Relaxed structures from a DFT study of IrSi (Pnma); MnP-type structure, axes b < a < c, in tension along [100]

They can include metastable forms, forms that only their symmetry keeps from distorting, and reference structures, such as a clean host or a free molecule. Many lattices were held, and may come from another functional.

The crystal (IrSi), relaxed in r2SCAN with its tensile strain held at 1% and its other strains free:
{"group": "Pnma", "cell": {"a": 5.596, "b": 3.23, "c": 6.268}, "sites": [["Ir", "4c", 0.0009, 0.25, 0.2052], ["Si", "4c", 0.1817, 0.25, 0.5623]]}

The crystal (IrSi), relaxed in r2SCAN with its tensile strain held at 2.5% and its other strains free:
{"group": "Pnma", "cell": {"a": 5.679, "b": 3.204, "c": 6.26}, "sites": [["Ir", "4c", 0.0001, 0.25, 0.205], ["Si", "4c", 0.1821, 0.25, 0.5613]]}

The crystal (IrSi), relaxed in r2SCAN with its tensile strain held at 5% and its other strains free:
{"group": "Pnma", "cell": {"a": 5.818, "b": 3.162, "c": 6.244}, "sites": [["Ir", "4c", 0.0017, 0.75, 0.7044], ["Si", "4c", 0.1826, 0.25, 0.9403]]}

The crystal (IrSi), relaxed in r2SCAN with its tensile strain held at 7.5% and its other strains free:
{"group": "Pnma", "cell": {"a": 5.957, "b": 3.02, "c": 6.296}, "sites": [["Ir", "4c", 0.0005, 0.75, 0.7984], ["Si", "4c", 0.1851, 0.25, 0.5546]]}

The crystal (IrSi), relaxed in r2SCAN with its tensile strain held at 3.75% and its other strains free:
{"group": "Pnma", "cell": {"a": 5.749, "b": 3.183, "c": 6.252}, "sites": [["Ir", "4c", 0.0008, 0.75, 0.7953], ["Si", "4c", 0.1824, 0.25, 0.5605]]}

The crystal (IrSi), relaxed in r2SCAN with its tensile strain held at 4.37% and its other strains free:
{"group": "Pnma", "cell": {"a": 5.783, "b": 3.173, "c": 6.248}, "sites": [["Ir", "4c", 0.0013, 0.75, 0.7045], ["Si", "4c", 0.1825, 0.25, 0.9399]]}

The crystal (IrSi), relaxed in r2SCAN with its tensile strain held at 6.25% and its other strains free:
{"group": "Pnma", "cell": {"a": 5.887, "b": 3.112, "c": 6.257}, "sites": [["Ir", "4c", 0.0021, 0.75, 0.7032], ["Si", "4c", 0.1835, 0.25, 0.9422]]}

The crystal (IrSi), relaxed in r2SCAN with its tensile strain held at 5.63% and its other strains free:
{"group": "Pnma", "cell": {"a": 5.853, "b": 3.149, "c": 6.242}, "sites": [["Ir", "4c", 0.0021, 0.25, 0.704], ["Si", "4c", 0.183, 0.75, 0.9407]]}

The crystal (IrSi), relaxed in PBEsol with its tensile strain held at 1% and its other strains free:
{"group": "Pnma", "cell": {"a": 5.589, "b": 3.202, "c": 6.273}, "sites": [["Ir", "4c", 0.0034, 0.25, 0.2958], ["Si", "4c", 0.1827, 0.25, 0.9386]]}

The crystal (IrSi), relaxed in PBEsol with its tensile strain held at 2.5% and its other strains free:
{"group": "Pnma", "cell": {"a": 5.672, "b": 3.172, "c": 6.267}, "sites": [["Ir", "4c", 0.0026, 0.25, 0.2039], ["Si", "4c", 0.1831, 0.25, 0.5602]]}

The crystal (IrSi), relaxed in PBEsol with its tensile strain held at 5% and its other strains free:
{"group": "Pnma", "cell": {"a": 5.81, "b": 3.076, "c": 6.292}, "sites": [["Ir", "4c", 0.0016, 0.25, 0.2979], ["Si", "4c", 0.1843, 0.25, 0.9438]]}

The crystal (IrSi), relaxed in PBEsol with its tensile strain held at 3.75% and its other strains free:
{"group": "Pnma", "cell": {"a": 5.741, "b": 3.145, "c": 6.263}, "sites": [["Ir", "4c", 0.002, 0.75, 0.2965], ["Si", "4c", 0.1836, 0.75, 0.9408]]}

The crystal (IrSi), relaxed in PBEsol with its tensile strain held at 3.12% and its other strains free:
{"group": "Pnma", "cell": {"a": 5.706, "b": 3.159, "c": 6.265}, "sites": [["Ir", "4c", 0.0024, 0.25, 0.2963], ["Si", "4c", 0.1834, 0.25, 0.9403]]}

The crystal (IrSi), relaxed in PBEsol with its tensile strain held at 4.3% and its other strains free:
{"group": "Pnma", "cell": {"a": 5.771, "b": 3.126, "c": 6.266}, "sites": [["Ir", "4c", 0.0019, 0.25, 0.2969], ["Si", "4c", 0.1839, 0.25, 0.9416]]}

The crystal (IrSi), relaxed in PBEsol with its tensile strain held at 4.65% and its other strains free:
{"group": "Pnma", "cell": {"a": 5.791, "b": 3.109, "c": 6.273}, "sites": [["Ir", "4c", 0.002, 0.25, 0.2973], ["Si", "4c", 0.1841, 0.25, 0.9423]]}

The crystal (IrSi), relaxed in RPBE with its tensile strain held at 1% and its other strains free:
{"group": "Pnma", "cell": {"a": 5.649, "b": 3.263, "c": 6.334}, "sites": [["Ir", "4c", 0.0012, 0.25, 0.2054], ["Si", "4c", 0.1822, 0.25, 0.5621]]}

The crystal (IrSi), relaxed in RPBE with its tensile strain held at 2.5% and its other strains free:
{"group": "Pnma", "cell": {"a": 5.733, "b": 3.235, "c": 6.328}, "sites": [["Ir", "4c", 0.0004, 0.25, 0.2051], ["Si", "4c", 0.1825, 0.25, 0.561]]}

The crystal (IrSi), relaxed in RPBE with its tensile strain held at 5% and its other strains free:
{"group": "Pnma", "cell": {"a": 5.873, "b": 3.187, "c": 6.315}, "sites": [["Ir", "4c", 0.0013, 0.75, 0.2956], ["Si", "4c", 0.1831, 0.25, 0.0591]]}

The crystal (IrSi), relaxed in RPBE with its tensile strain held at 7.5% and its other strains free:
{"group": "Pnma", "cell": {"a": 6.013, "b": 3.044, "c": 6.362}, "sites": [["Ir", "4c", 0.0001, 0.25, 0.2016], ["Si", "4c", 0.1855, 0.25, 0.5539]]}

The crystal (IrSi), relaxed in RPBE with its tensile strain held at 3.75% and its other strains free:
{"group": "Pnma", "cell": {"a": 5.803, "b": 3.21, "c": 6.323}, "sites": [["Ir", "4c", 0.0005, 0.75, 0.7952], ["Si", "4c", 0.1829, 0.25, 0.56]]}

The crystal (IrSi), relaxed in RPBE with its tensile strain held at 4.37% and its other strains free:
{"group": "Pnma", "cell": {"a": 5.838, "b": 3.199, "c": 6.319}, "sites": [["Ir", "4c", 0.001, 0.25, 0.2954], ["Si", "4c", 0.183, 0.75, 0.0596]]}

The crystal (IrSi), relaxed in RPBE with its tensile strain held at 6.25% and its other strains free:
{"group": "Pnma", "cell": {"a": 5.943, "b": 3.103, "c": 6.352}, "sites": [["Ir", "4c", 0.001, 0.75, 0.7974], ["Si", "4c", 0.1844, 0.25, 0.5559]]}

The crystal (IrSi), relaxed in RPBE with its tensile strain held at 5.94% and its other strains free:
{"group": "Pnma", "cell": {"a": 5.926, "b": 3.131, "c": 6.34}, "sites": [["Ir", "4c", 0.0016, 0.75, 0.7968], ["Si", "4c", 0.1841, 0.25, 0.5569]]}

The crystal (IrSi), relaxed in RPBE with its tensile strain held at 5.63% and its other strains free:
{"group": "Pnma", "cell": {"a": 5.908, "b": 3.158, "c": 6.325}, "sites": [["Ir", "4c", 0.0015, 0.75, 0.7963], ["Si", "4c", 0.1836, 0.25, 0.558]]}
